Relaxed structures from a DFT study of an ordered monolayer of the carboxylic acid C11H5F17O2 (R-COOH → RCOO* + ½ H2, R = 1H,1H,2H,2H-perfluorodecyl) on bare θ-TaN(0001), ending in Ta

They can include metastable forms, forms that only their symmetry keeps from distorting, and reference structures, such as a clean host or a free molecule. Many lattices were held, and may come from another functional. Learned potentials proposed many of the starting structures, and made any amorphous part.

A slab (22 C, 34 F, 8 H, 21 N, 4 O and 28 Ta atoms), relaxed in rev-vdW-DF2 with the first 21 atoms held:
117
Lattice="-10.1499 2.93 0 -2.5375 -4.395 0 0 0 42" pbc="T T F"
Ta -5.075 -2.93 1
Ta -7.612 -1.465 1
Ta -2.538 -1.465 1
Ta -10.15 0 1
Ta -5.075 0 1
Ta 0 0 1
Ta -7.612 1.465 1
N -6.767 -2.93 2.44
N -1.692 -2.93 2.44
N -9.304 -1.465 2.44
N -4.229 -1.465 2.44
N -6.767 0 2.44
N -1.692 0 2.44
N -9.304 1.465 2.44
Ta -5.075 -2.93 3.88
Ta -7.612 -1.465 3.88
Ta -2.538 -1.465 3.88
Ta -10.15 0 3.88
Ta -5.075 0 3.88
Ta 0 0 3.88
Ta -7.612 1.465 3.88
N -6.763 -2.933 5.324
N -1.694 -2.932 5.33
N -9.305 -1.462 5.322
N -4.229 -1.467 5.33
N -6.764 0.003 5.321
N -1.692 -0.002 5.328
N -9.307 1.465 5.327
Ta -5.075 -2.939 6.787
Ta -7.605 -1.461 6.767
Ta -2.54 -1.473 6.79
Ta -10.156 0.003 6.783
Ta -5.072 0.003 6.781
Ta -0.003 -0.003 6.792
Ta -7.613 1.468 6.772
N -6.763 -2.929 8.186
N -9.293 -1.463 8.19
N -4.231 -1.465 8.242
N -11.847 -0.012 8.224
N -6.759 0.019 8.187
N -1.704 -0.018 8.218
N -9.305 1.459 8.21
Ta -7.623 -1.438 9.602
Ta -2.564 -1.457 9.687
Ta -10.091 -0.028 9.745
Ta -7.61 1.492 9.679
Ta -5.069 -2.946 9.752
Ta -5.094 0.034 9.76
Ta -10.185 2.863 9.761
C -11.011 -1.448 11.506
C -4.277 -1.409 11.493
H -7.375 0.926 11.612
O -5.009 -2.602 11.692
O -12.41 -1.357 11.69
O -5.091 -0.283 11.708
O -10.409 -0.201 11.696
H -2.107 -1.864 11.884
C -2.997 -1.334 12.337
C -7.849 1.779 12.253
H -2.726 -0.278 12.465
H -8.688 1.247 12.729
H -8.281 -2.368 12.859
C -9.296 -2.236 13.272
H -3.608 -3.025 13.584
H -9.415 -1.187 13.577
C -3.27 -1.988 13.704
H -4.085 -1.418 14.183
F -6.683 -0.044 14.191
F -11.41 -0.17 14.369
F -1.277 -0.886 14.455
C -6.903 1.287 14.508
C -2.067 -2.006 14.629
F -8.196 1.373 14.979
F -7.184 -2.923 15.202
C -5.925 1.683 15.663
F -8.626 -1.375 15.896
C -2.493 -2.076 16.13
F -3.477 -3.023 16.241
F -3.028 -0.859 16.458
F -5.831 -0.408 16.779
F -10.401 1.245 16.837
F -11.204 -0.82 17.014
C -6.113 0.908 17.016
C -11.505 0.505 17.147
F -7.414 1.022 17.403
F -6.446 -3.024 17.838
C -5.22 1.42 18.21
F -8.101 -1.679 18.466
C -1.742 -2.149 18.644
F -1.794 -0.8 18.831
F -2.981 -2.679 18.872
F -5.051 -0.701 19.29
F -9.622 0.538 19.328
C -5.399 0.595 19.54
F -10.986 -1.192 19.636
C -10.886 0.169 19.685
F -6.714 0.647 19.902
F -5.758 -3.411 20.437
C -4.541 1.104 20.756
F -7.365 -1.975 20.983
C -11.141 0.631 21.164
F -0.762 -0.956 21.252
F -2.299 -2.55 21.472
F -4.58 -1.003 21.892
F -8.931 0.157 21.928
C -4.797 0.329 22.096
F -10.473 -1.417 22.216
C -10.241 -0.073 22.233
F -6.09 0.518 22.487
F -2.584 0.586 23.03
C -3.895 0.762 23.301
F -6.649 -2.34 23.625
C -10.465 0.41 23.706
F -10.155 1.716 23.848
F -1.596 -2.711 24.092
F -4.221 -0.009 24.365
F -9.657 -0.315 24.514

A slab (22 C, 34 F, 8 H, 21 N, 4 O and 28 Ta atoms), relaxed in rev-vdW-DF2 with the first 21 atoms held:
117
Lattice="-10.1499 2.93 0 -2.5375 -4.395 0 0 0 42" pbc="T T F"
Ta -5.075 -2.93 1
Ta -7.612 -1.465 1
Ta -2.538 -1.465 1
Ta -10.15 0 1
Ta -5.075 0 1
Ta 0 0 1
Ta -7.612 1.465 1
N -6.767 -2.93 2.44
N -1.692 -2.93 2.44
N -9.304 -1.465 2.44
N -4.229 -1.465 2.44
N -6.767 0 2.44
N -1.692 0 2.44
N -9.304 1.465 2.44
Ta -5.075 -2.93 3.88
Ta -7.612 -1.465 3.88
Ta -2.538 -1.465 3.88
Ta -10.15 0 3.88
Ta -5.075 0 3.88
Ta 0 0 3.88
Ta -7.612 1.465 3.88
N -6.764 -2.927 5.321
N -1.692 -2.932 5.328
N -9.307 -1.465 5.327
N -4.225 -1.468 5.324
N -6.768 0.003 5.322
N -1.692 -0.002 5.331
N -9.307 1.463 5.33
Ta -5.071 -2.927 6.78
Ta -7.613 -1.462 6.772
Ta -2.538 -1.473 6.787
Ta -10.152 -0.002 6.791
Ta -5.068 0.004 6.768
Ta -7.619 1.468 6.783
Ta -10.152 2.923 6.789
N -6.76 -2.911 8.186
N -1.704 -2.946 8.217
N -9.305 -1.472 8.21
N -4.225 -1.463 8.186
N -6.756 0.002 8.191
N -1.693 0.001 8.242
N -9.309 1.453 8.223
Ta -5.085 0.028 9.602
Ta -2.562 -4.385 9.687
Ta -7.61 -1.439 9.678
Ta -7.554 1.436 9.746
Ta -5.093 -2.897 9.759
Ta -2.529 -1.481 9.755
Ta -10.187 -0.066 9.755
C -8.483 0.01 11.496
C -1.724 0.058 11.493
H -7.342 -1.98 11.622
O -5.093 -3.222 11.701
O -2.439 -1.144 11.695
O -9.882 0.108 11.685
O -7.876 1.254 11.696
H -9.662 2.673 11.858
C -2.988 -4.236 12.342
C -7.872 -1.155 12.252
H -2.796 -3.171 12.534
H -8.714 -1.709 12.693
H -5.814 -0.725 12.913
C -6.841 -0.75 13.316
H -10.74 1.231 13.486
C -0.642 -0.615 13.659
H -7.081 0.249 13.713
F -6.658 -3.025 14.027
H -1.637 -0.379 14.07
F -11.013 -1.832 14.194
C -6.907 -1.737 14.467
C -9.758 2.708 14.695
F -2.291 -3.286 15.032
F -8.185 -1.744 14.982
F -4.643 -1.44 15.107
C -5.914 -1.396 15.622
F -9.596 0.543 15.617
F -6.185 -0.115 16.017
C -9.872 1.835 15.989
F -1.021 -1.028 16.413
F -3.11 0.797 16.419
F -7.646 2.199 16.763
C -5.981 -2.348 16.862
C -8.942 2.223 17.188
F -7.264 -2.365 17.326
F -11.804 -0.901 17.563
F -3.747 -2.083 17.663
C -5.045 -1.971 18.07
F -8.717 0.014 18.082
F -5.304 -0.685 18.442
C -9.063 1.285 18.446
F -2.681 0.214 18.882
F -10.364 1.292 18.853
C -5.265 -2.895 19.318
F -6.841 1.497 19.284
C -8.138 1.7 19.655
F -6.505 -2.629 19.825
F -10.852 -1.37 19.921
F -3.291 -3.763 20.362
F -3.538 -1.571 20.362
C -4.198 -2.753 20.483
F -8.116 -0.424 20.729
C -8.398 0.889 20.979
F -9.711 1.006 21.335
C -4.796 -2.801 21.928
F -6.219 1.18 21.919
F -3.174 0.589 22.033
F -5.407 -1.607 22.17
C -7.541 1.352 22.206
F -10.316 -1.72 22.452
F -2.67 -2.212 22.903
F -0.762 0.082 23.046
C -3.732 -3.035 23.054
F -7.703 -0.738 23.414
C -7.84 0.598 23.548
F -9.088 0.868 23.986
F -4.31 -2.786 24.251
F -6.955 1.032 24.476

A slab (22 C, 34 F, 8 H, 21 N, 4 O and 28 Ta atoms), relaxed in rev-vdW-DF2 with the first 21 atoms held:
117
Lattice="-10.1499 2.93 0 -2.5375 -4.395 0 0 0 42" pbc="T T F"
Ta -5.075 -2.93 1
Ta -7.612 -1.465 1
Ta -2.538 -1.465 1
Ta -10.15 0 1
Ta -5.075 0 1
Ta 0 0 1
Ta -7.612 1.465 1
N -6.767 -2.93 2.44
N -1.692 -2.93 2.44
N -9.304 -1.465 2.44
N -4.229 -1.465 2.44
N -6.767 0 2.44
N -1.692 0 2.44
N -9.304 1.465 2.44
Ta -5.075 -2.93 3.88
Ta -7.612 -1.465 3.88
Ta -2.538 -1.465 3.88
Ta -10.15 0 3.88
Ta -5.075 0 3.88
Ta 0 0 3.88
Ta -7.612 1.465 3.88
N -6.766 -2.927 5.336
N -9.302 -1.463 5.34
N -4.226 -1.468 5.339
N -11.839 0.001 5.338
N -6.77 0 5.343
N -1.694 -0.001 5.342
N -9.302 1.464 5.342
Ta -5.076 -2.929 6.785
Ta -7.618 -1.464 6.787
Ta -2.538 -1.467 6.785
Ta -10.144 -0.001 6.788
Ta -5.073 -0.002 6.769
Ta -7.612 1.47 6.788
Ta -10.149 2.929 6.775
N -6.753 -2.918 8.217
N -9.314 -1.471 8.242
N -4.239 -1.469 8.222
N -11.829 0.009 8.215
N -6.761 0.014 8.227
N -1.689 0.007 8.238
N -9.288 1.475 8.237
Ta -12.648 -1.442 9.624
Ta -5.043 0.026 9.607
Ta -5.126 -2.92 9.711
Ta -7.574 -1.471 9.698
Ta -2.473 -1.478 9.683
Ta -10.187 -0.013 9.698
Ta -7.571 1.472 9.709
O -1.511 -0.126 11.1
O -6.607 -0.014 11.069
O -4.692 -1.424 11.204
O -9.724 1.458 11.221
C -1.009 -1.497 11.444
C -6.136 -1.4 11.491
H -2.533 -2.193 12.707
H -8.509 -1.671 12.744
C -1.461 -1.935 12.809
C -6.337 -1.625 12.965
H -11.091 0.049 13.038
H -6.129 -2.696 13.145
C -7.746 -1.27 13.438
H -5.591 -1.042 13.527
H -7.873 -0.176 13.479
H -1.544 0.104 13.583
C -1.298 -0.909 13.94
H -10.423 2.039 14.34
F -10.344 -1.937 14.517
F -3.569 -1.194 14.57
F -5.435 1.156 14.729
C -8.01 -1.856 14.809
C -2.27 -1.249 15.056
F -9.456 -0.078 15.329
C -9.391 -1.445 15.385
F -2.073 -2.545 15.488
F -7.056 -1.461 15.723
F -5.022 -3.428 15.777
C -2.187 -0.279 16.269
F -0.893 -0.276 16.704
C -9.763 -1.959 16.844
F -8.53 2.042 16.807
F -4.419 -0.487 17.067
F -6.452 1.347 17.12
C -3.125 -0.582 17.492
F -10.28 0.21 17.728
F -2.873 -1.851 17.93
C -9.628 -0.946 18.036
F -5.594 -2.734 18.211
F -8.302 -0.684 18.216
C -2.916 0.398 18.694
F -11.632 -1.39 19.227
F -1.641 0.226 19.152
C -10.278 -1.476 19.376
F -7.401 1.613 19.564
F -4.7 -0.877 19.715
C -3.933 0.232 19.909
F -4.748 1.323 19.934
F -10.173 0.652 20.441
C -9.881 -0.665 20.662
F -8.541 -0.796 20.877
C -3.26 0.111 21.316
F -2.63 -1.1 21.377
F -4.876 -3.289 21.469
F -11.969 -0.952 21.805
C -10.626 -1.126 21.964
F -5.445 -0.411 22.209
F -7.827 1.944 22.172
C -4.278 0.23 22.51
F -7.087 -2.845 22.717
F -10.492 0.951 23.171
C -10.221 -0.368 23.273
F -8.91 -0.531 23.55
F -3.682 -1.71 23.8
C -3.747 -0.363 23.856
F -2.52 0.129 24.138
F -10.946 -0.88 24.294
F -4.597 -0.014 24.847

A slab (11 C, 17 F, 4 H, 12 N, 2 O and 16 Ta atoms), relaxed in rev-vdW-DF2 with the first 12 atoms held:
62
Lattice="-5.0749 2.93 0 -2.5375 -4.395 0 0 0 42" pbc="T T F"
Ta -2.538 -1.465 1
Ta -5.075 0 1
Ta 0 0 1
Ta -2.538 1.465 1
N -1.692 -2.93 2.44
N -4.229 -1.465 2.44
N -1.692 0 2.44
N -4.229 1.465 2.44
Ta -2.538 -1.465 3.88
Ta -5.075 0 3.88
Ta 0 0 3.88
Ta -2.538 1.465 3.88
N -4.234 -1.465 5.344
N -6.764 -0.003 5.344
N -1.69 0.003 5.339
N -4.228 1.466 5.341
Ta -2.537 -1.465 6.768
Ta -5.073 0.003 6.789
Ta -2.541 1.465 6.787
Ta -5.072 2.927 6.786
N -4.226 -1.452 8.234
N -6.758 0.007 8.233
N -1.686 0.008 8.205
N -4.238 1.45 8.249
Ta -2.513 -1.431 9.605
Ta -5.065 0.012 9.716
Ta -0.032 -0.006 9.683
Ta -2.516 1.445 9.688
O -1.98 -2.897 11.11
O -4.042 -1.652 11.116
C -3.434 -2.978 11.437
H -3.174 0.6 12.731
C -3.581 -3.316 12.896
H -0.673 0.045 13.022
H -5.365 -2.156 13.338
C -2.493 1.19 13.373
H -2.93 -2.651 13.491
F -4.932 0.203 14.694
F -2.367 -0.677 14.838
C -2.614 0.688 14.797
F -4.321 2.266 15.25
C -4.025 0.939 15.423
F -4.205 -3.102 15.591
F -6.518 0.151 16.903
C -4.17 0.582 16.945
F -3.899 -0.749 17.083
F -0.771 -0.724 17.421
C -5.58 0.877 17.578
F -3.241 1.304 17.636
F -2.959 -2.805 19.116
C -5.679 0.53 19.111
F -5.426 -0.802 19.267
F -2.262 -0.752 19.612
C -1.999 -2.084 19.765
F -4.729 1.246 19.778
C -2.088 -2.416 21.295
F -4.465 -2.809 21.371
F -6.916 -0.814 21.483
F -3.763 -0.789 21.886
C -3.473 -2.107 21.958
F -1.152 -1.689 21.971
F -3.404 -2.463 23.261

A slab (11 C, 17 F, 4 H, 12 N, 2 O and 16 Ta atoms), relaxed in rev-vdW-DF2 with the first 12 atoms held:
62
Lattice="-5.0749 2.93 0 -2.5375 -4.395 0 0 0 42" pbc="T T F"
Ta -2.538 -1.465 1
Ta -5.075 0 1
Ta 0 0 1
Ta -2.538 1.465 1
N -1.692 -2.93 2.44
N -4.229 -1.465 2.44
N -1.692 0 2.44
N -4.229 1.465 2.44
Ta -2.538 -1.465 3.88
Ta -5.075 0 3.88
Ta 0 0 3.88
Ta -2.538 1.465 3.88
N -4.232 -1.466 5.327
N -6.766 -0.001 5.324
N -1.691 0.003 5.328
N -4.229 1.462 5.333
Ta -5.073 -2.928 6.79
Ta -2.54 -1.462 6.772
Ta -5.076 -0.004 6.785
Ta -5.074 2.927 6.779
N -1.701 -2.929 8.194
N -4.236 -1.463 8.2
N -1.677 0.001 8.201
N -4.231 1.457 8.236
Ta -2.523 -1.496 9.606
Ta -5.078 2.923 9.69
Ta -5.123 0.016 9.757
Ta -2.527 1.445 9.781
C -4.259 1.427 11.506
H -2.695 -3.825 11.674
O -4.908 0.203 11.726
O -2.863 1.293 11.704
C -4.81 2.617 12.293
H -6.478 -1.306 12.776
H -1.81 -0.781 12.828
C -0.824 -0.665 13.307
F -3.564 -2.715 13.776
H -5.649 1.323 13.82
C -0.904 0.43 14.359
F -3.254 0.304 14.608
F -7.339 -1.009 15.08
C -2.097 0.225 15.345
F -1.987 -1.043 15.847
F -4.876 -1.906 16.013
C -2.193 1.236 16.538
F -4.553 1.016 16.839
F -3.564 -3.215 17.242
C -3.379 0.962 17.535
F -3.225 -0.293 18.049
F -6.163 -1.161 18.224
C -3.46 1.978 18.734
F -0.742 -1.158 19.067
F -4.822 -2.469 19.424
C -4.634 1.7 19.743
F -4.488 0.441 20.253
F -2.332 -3.36 20.475
C -4.7 2.697 20.95
F -1.991 -0.471 21.365
F -6.07 -1.761 21.655
C -0.784 -0.501 21.969
F -5.702 1.234 22.579
F -3.286 -3.923 22.909

A slab (11 C, 17 F, 4 H, 12 N, 2 O and 16 Ta atoms), relaxed in rev-vdW-DF2 with the first 12 atoms held:
62
Lattice="-5.0749 2.93 0 -2.5375 -4.395 0 0 0 42" pbc="T T F"
Ta -2.538 -1.465 1
Ta -5.075 0 1
Ta 0 0 1
Ta -2.538 1.465 1
N -1.692 -2.93 2.44
N -4.229 -1.465 2.44
N -1.692 0 2.44
N -4.229 1.465 2.44
Ta -2.538 -1.465 3.88
Ta -5.075 0 3.88
Ta 0 0 3.88
Ta -2.538 1.465 3.88
N -4.23 -1.464 5.342
N -6.766 -0.001 5.339
N -1.689 -0.001 5.335
N -4.231 1.464 5.341
Ta -7.607 -1.465 6.786
Ta -2.538 -1.468 6.778
Ta -5.077 0.003 6.79
Ta -2.539 1.46 6.777
N -1.699 -2.919 8.231
N -4.24 -1.469 8.221
N -1.676 -0.023 8.23
N -4.225 1.469 8.222
Ta -2.509 1.41 9.639
Ta -7.605 -1.463 9.689
Ta -2.572 -1.445 9.662
Ta -5.151 -0.02 9.712
O -4.34 -1.548 11.055
O -3.941 1.846 11.237
C -5.784 -1.305 11.474
H -2.92 -3.703 12.845
C -5.793 -0.844 12.909
H -5.458 0.209 12.912
H -5.051 -1.42 13.482
C -7.177 -0.973 13.562
H -4.786 2.405 13.957
F -2.398 -1.628 14.157
C -2.219 -2.898 14.692
F -4.558 -3.16 14.962
F -6.123 0.073 15.422
C -3.388 -3.186 15.687
F -0.674 -0.055 16.174
F -3.685 -0.936 16.39
C -3.513 -2.194 16.897
F -5.868 -2.435 17.194
F -2.347 -2.236 17.602
C -4.695 -2.498 17.89
F -1.996 0.633 18.378
F -4.941 -0.239 18.617
C -4.78 -1.503 19.108
F -7.137 -1.719 19.43
F -3.607 -1.569 19.801
C -5.955 -1.795 20.11
F -3.269 1.336 20.606
F -6.196 0.463 20.857
C -6.027 -0.808 21.325
F -0.781 0.415 21.727
F -4.861 -0.875 22.031
C -7.189 -1.085 22.338
F -4.496 2.109 22.936
F -2.083 -3.051 23.285

A slab (11 C, 17 F, 4 H, 12 N, 2 O and 16 Ta atoms), relaxed in rev-vdW-DF2 with the first 12 atoms held:
62
Lattice="5.0749 2.93 0 -5.0749 2.93 0 0 0 42" pbc="T T F"
Ta 0 0 1
Ta -2.538 1.465 1
Ta 2.537 1.465 1
Ta 0 2.93 1
N 0.846 1.465 2.44
N -1.692 2.93 2.44
N 3.383 2.93 2.44
N 0.846 4.395 2.44
Ta 0 0 3.88
Ta -2.538 1.465 3.88
Ta 2.537 1.465 3.88
Ta 0 2.93 3.88
N 0.846 1.464 5.342
N -1.693 2.929 5.342
N 3.384 2.931 5.34
N 0.847 4.397 5.338
Ta 0.003 2.935 6.776
Ta 5.073 2.929 6.785
Ta -2.538 4.393 6.783
Ta 2.538 4.393 6.788
N 0.853 1.469 8.233
N -1.69 2.938 8.234
N 3.37 2.906 8.232
N 0.852 4.407 8.22
Ta 0.042 2.999 9.628
Ta 5.028 2.931 9.675
Ta -2.553 4.363 9.696
Ta 2.571 4.358 9.69
O 0.571 1.499 11.102
O -1.497 2.738 11.137
C -0.896 1.415 11.427
C -1.075 0.994 12.86
H 4.238 2.846 12.896
H 2.928 4.025 13.11
H 0.839 1.835 13.448
C -0.185 1.761 13.851
H -0.557 2.782 14.029
F 0.185 5.558 14.981
C -0.109 1.039 15.182
F 2.209 1.331 15.56
F -1.324 1.094 15.831
C 0.986 1.615 16.129
F 0.833 2.974 16.164
C 0.98 1.079 17.601
F -4.286 2.657 17.588
F 2.77 2.614 18.032
F -1.853 3.373 18.012
F -0.056 1.662 18.266
C 2.305 1.38 18.382
C 2.129 1.359 19.946
F -0.576 4.541 20.061
F 1.669 2.585 20.33
F -3.865 3.347 20.291
F -1.444 2.607 20.716
C -1.619 3.962 20.718
F 3.579 2.902 22.189
C -1.62 4.475 22.196
F 0.732 4.161 22.534
F -2.809 4.134 22.779
C -0.473 3.914 23.096
F -0.605 2.586 23.294
F -0.526 4.535 24.296

A slab (12 N and 16 Ta atoms), relaxed in rev-vdW-DF2 with the first 12 atoms held:
28
Lattice="5.0749 2.93 0 -5.0749 2.93 0 0 0 42" pbc="T T F"
Ta 0 0 1
Ta -2.538 1.465 1
Ta 2.537 1.465 1
Ta 0 2.93 1
N 0.846 1.465 2.44
N -1.692 2.93 2.44
N 3.383 2.93 2.44
N 0.846 4.395 2.44
Ta 0 0 3.88
Ta -2.538 1.465 3.88
Ta 2.537 1.465 3.88
Ta 0 2.93 3.88
N 0.846 1.465 5.331
N -1.692 2.93 5.331
N 3.383 2.93 5.331
N 0.846 4.395 5.331
Ta 0 0 6.785
Ta -2.538 1.465 6.784
Ta 2.537 1.465 6.784
Ta 0 2.93 6.785
N 0.846 1.465 8.205
N -1.692 2.93 8.205
N 3.383 2.93 8.205
N 0.846 4.395 8.205
Ta 0 0 9.673
Ta -2.537 1.465 9.672
Ta 2.537 1.465 9.672
Ta 0 2.93 9.673

A slab (11 C, 17 F, 4 H, 15 N, 2 O and 20 Ta atoms), relaxed in rev-vdW-DF2 with the first 15 atoms held:
69
Lattice="-7.6124 1.465 0 -2.5375 -4.395 0 0 0 42" pbc="T T F"
Ta -5.075 -2.93 1
Ta -7.612 -1.465 1
Ta -2.538 -1.465 1
Ta -5.075 0 1
Ta 0 0 1
N -6.767 -2.93 2.44
N -1.692 -2.93 2.44
N -4.229 -1.465 2.44
N -6.767 0 2.44
N -1.692 0 2.44
Ta -5.075 -2.93 3.88
Ta -7.612 -1.465 3.88
Ta -2.538 -1.465 3.88
Ta -5.075 0 3.88
Ta 0 0 3.88
N -6.767 -2.93 5.336
N -1.694 -2.929 5.341
N -4.228 -1.465 5.343
N -6.766 0.003 5.34
N -1.692 -0.004 5.343
Ta -2.537 -4.392 6.787
Ta -5.077 -2.935 6.779
Ta -7.612 -1.46 6.776
Ta -2.538 -1.467 6.791
Ta -5.075 -0.002 6.782
N -6.784 -2.931 8.212
N -9.301 -1.464 8.227
N -4.234 -1.479 8.235
N -6.753 0.009 8.224
N -1.7 -0.001 8.231
Ta -5.13 -2.92 9.645
Ta -7.573 -1.475 9.644
Ta -2.53 -4.381 9.688
Ta -2.508 -1.5 9.707
Ta -5.094 0.02 9.676
O -4.067 -1.737 11.146
O -1.59 0.297 11.148
C -3.282 -2.931 11.474
H -7.529 0.819 12.617
C -2.919 -2.933 12.945
F -7.756 -1.758 12.88
H -2.268 -2.066 13.141
F -5.305 0.421 13.086
C -9.885 -2.796 13.378
H -3.85 -2.771 13.513
C -8.371 -2.794 13.57
H -0.199 -0.232 14.306
F -5.724 -1.871 14.741
F -3.463 0.321 14.842
C -7.933 -2.668 15.067
C -6.406 -2.876 15.368
F -8.292 -1.413 15.494
F -6.109 0.807 15.789
F -3.734 -2.298 16.451
F -1.672 -0.058 16.7
C -6.011 -2.885 16.894
C -4.487 -3.193 17.157
F -6.308 -1.668 17.436
F -4.21 0.551 17.524
F -9.347 -1.588 18.088
C -4.054 -3.12 18.67
F -7.658 0.849 18.71
C -2.608 -3.667 18.94
F -4.106 -1.818 19.072
F -4.927 -3.848 19.423
C -2.071 -3.441 20.392
F -8.469 -2.566 20.486
F -1.931 -2.127 20.665
F -2.898 -3.995 21.304

A slab (11 C, 17 F, 4 H, 15 N, 2 O and 20 Ta atoms), relaxed in rev-vdW-DF2 with the first 15 atoms held:
69
Lattice="-7.6124 1.465 0 -2.5375 -4.395 0 0 0 42" pbc="T T F"
Ta -5.075 -2.93 1
Ta -7.612 -1.465 1
Ta -2.538 -1.465 1
Ta -5.075 0 1
Ta 0 0 1
N -6.767 -2.93 2.44
N -1.692 -2.93 2.44
N -4.229 -1.465 2.44
N -6.767 0 2.44
N -1.692 0 2.44
Ta -5.075 -2.93 3.88
Ta -7.612 -1.465 3.88
Ta -2.538 -1.465 3.88
Ta -5.075 0 3.88
Ta 0 0 3.88
N -6.765 -2.932 5.327
N -1.693 -2.927 5.328
N -4.229 -1.467 5.333
N -6.766 0.002 5.326
N -1.694 0 5.33
Ta -2.54 -4.389 6.779
Ta -5.077 -2.934 6.788
Ta -7.611 -1.465 6.773
Ta -2.537 -1.462 6.79
Ta -5.073 -0.004 6.78
N -6.774 -2.94 8.202
N -9.292 -1.458 8.199
N -4.231 -1.474 8.234
N -6.771 0.01 8.198
N -1.698 0 8.202
Ta -7.621 -1.468 9.643
Ta -7.577 1.432 9.643
Ta -5.099 0.001 9.682
Ta -5.108 -2.919 9.753
Ta -2.515 -1.467 9.784
C -4.241 -1.469 11.489
O -4.924 -2.675 11.722
O -2.851 -1.619 11.716
H -5.468 0.457 11.689
C -4.792 -0.272 12.272
F -7.703 -1.373 12.617
H -3.929 0.344 12.558
F -7.395 0.8 12.99
C -5.585 -0.663 13.531
C -7.085 -0.455 13.468
H -5.399 -1.718 13.786
H -5.221 -0.044 14.361
F -2.359 -2.697 14.457
F -1.894 -0.525 14.585
C -7.715 -0.622 14.894
C -1.621 -1.757 15.11
F -7.509 -1.931 15.263
F -6.993 0.185 15.737
F -4.325 -2.347 16.201
F -3.843 -0.185 16.395
C -2.049 -1.737 16.633
C -3.571 -1.436 16.883
F -1.75 -2.951 17.184
F -1.335 -0.769 17.277
F -6.323 -1.763 17.872
F -5.612 0.299 18.313
C -4.006 -1.475 18.398
C -5.485 -1.017 18.651
F -3.87 -2.754 18.853
F -3.188 -0.658 19.122
C -5.988 -1.157 20.126
F -7.259 -0.69 20.178
F -5.987 -2.445 20.525
F -5.225 -0.431 20.969

A slab (11 C, 17 F, 4 H, 15 N, 2 O and 20 Ta atoms), relaxed in rev-vdW-DF2 with the first 15 atoms held:
69
Lattice="-7.6124 1.465 0 -2.5375 -4.395 0 0 0 42" pbc="T T F"
Ta -5.075 -2.93 1
Ta -7.612 -1.465 1
Ta -2.538 -1.465 1
Ta -5.075 0 1
Ta 0 0 1
N -6.767 -2.93 2.44
N -1.692 -2.93 2.44
N -4.229 -1.465 2.44
N -6.767 0 2.44
N -1.692 0 2.44
Ta -5.075 -2.93 3.88
Ta -7.612 -1.465 3.88
Ta -2.538 -1.465 3.88
Ta -5.075 0 3.88
Ta 0 0 3.88
N -6.764 -2.928 5.34
N -1.693 -2.929 5.343
N -4.229 -1.466 5.342
N -6.766 0 5.336
N -1.695 -0.001 5.343
Ta -5.074 -2.927 6.789
Ta -7.614 -1.465 6.782
Ta -2.54 -1.464 6.789
Ta -5.071 0.004 6.778
Ta -0.004 -0.004 6.777
N -6.763 -2.913 8.232
N -1.704 -2.941 8.232
N -4.233 -1.459 8.226
N -6.76 -0.014 8.215
N -1.689 0 8.228
Ta -5.107 0.029 9.644
Ta -7.584 1.419 9.645
Ta -5.069 -2.911 9.699
Ta -7.6 -1.467 9.678
Ta -2.58 -1.465 9.697
O -1.925 -2.948 11.095
O -3.999 -4.078 11.201
C -3.356 -2.799 11.461
H -5.636 -2.23 12.484
C -3.473 -2.35 12.895
H -2.961 -1.375 12.962
F -5.078 0.122 13.248
C -4.94 -2.243 13.35
H -2.915 -3.051 13.54
F -7.541 -0.933 13.845
H -5.223 -3.096 13.979
C -5.18 -0.961 14.111
C -6.57 -0.914 14.82
F -9.089 -2.963 15.008
F -4.214 -0.774 15.085
F -1.37 -0.148 15.425
F -6.669 -2.04 15.588
C -6.832 0.318 15.739
F -1.33 -2.207 16.212
C -0.707 -1.001 16.266
F -5.983 0.248 16.806
F -5.054 -3.22 17.427
F -3.177 -0.933 17.703
C -0.83 -0.469 17.742
F -2.518 -3.812 17.917
C -2.28 0.014 18.107
F -8.076 -0.016 18.579
F -6.713 -2.367 19.335
F -4.904 -0.025 19.634
C -2.52 0.292 19.627
C -6.477 -3.534 19.971
F -4.132 -3.196 20.058
F -2.374 -0.865 20.333
F -6.533 -3.319 21.304

A slab (11 C, 17 F, 4 H, 15 N, 2 O and 20 Ta atoms), relaxed in rev-vdW-DF2 with the first 15 atoms held:
69
Lattice="-7.6124 1.465 0 -2.5375 -4.395 0 0 0 42" pbc="T T F"
Ta -5.075 -2.93 1
Ta -7.612 -1.465 1
Ta -2.538 -1.465 1
Ta -5.075 0 1
Ta 0 0 1
N -6.767 -2.93 2.44
N -1.692 -2.93 2.44
N -4.229 -1.465 2.44
N -6.767 0 2.44
N -1.692 0 2.44
Ta -5.075 -2.93 3.88
Ta -7.612 -1.465 3.88
Ta -2.538 -1.465 3.88
Ta -5.075 0 3.88
Ta 0 0 3.88
N -6.77 -2.927 5.328
N -9.303 -1.467 5.333
N -4.228 -1.461 5.325
N -6.768 -0.001 5.332
N -1.689 -0.003 5.325
Ta -5.075 -2.929 6.768
Ta -7.612 -1.461 6.795
Ta -2.535 -1.468 6.777
Ta -5.079 0.008 6.783
Ta -7.613 1.46 6.789
N -6.762 -2.925 8.199
N -9.308 -1.474 8.235
N -4.232 -1.448 8.194
N -6.77 0 8.213
N -1.696 -0.011 8.19
Ta -5.084 -2.929 9.607
Ta -2.567 -1.464 9.677
Ta -5.039 -0.039 9.672
Ta -2.579 -4.381 9.755
Ta -7.597 -1.469 9.798
C -1.783 -2.954 11.501
H -2.599 -0.817 11.617
O -2.428 -4.175 11.732
O -7.999 -1.592 11.713
C -2.366 -1.758 12.258
H -4.374 -2.601 12.508
F -4.778 -0.035 12.549
H -1.548 -1.352 12.875
C -3.61 -2.06 13.094
C -4.231 -0.773 13.604
H -3.337 -2.693 13.954
F -6.386 -1.639 14.052
F -3.262 0.03 14.173
F -8.764 -3.164 14.375
C -5.357 -0.981 14.66
F -8.283 -0.109 15.337
C -5.928 0.312 15.337
F -4.833 -1.778 15.647
C -7.223 0.059 16.192
F -4.964 0.818 16.159
F -2.478 -3.474 16.451
F -7.042 -1.074 16.921
F -2.319 0.113 16.956
C -7.583 1.228 17.172
C -1.391 -0.378 17.83
F -1.631 -1.7 18.024
F -6.648 1.268 18.166
F -5.953 -2.591 18.831
C -4.116 -4.077 19.229
F -3.379 -2.937 19.299
F -3.914 -0.29 19.278
C -5.595 -3.675 19.551
F -1.146 -0.539 20.196
F -5.686 -3.37 20.864
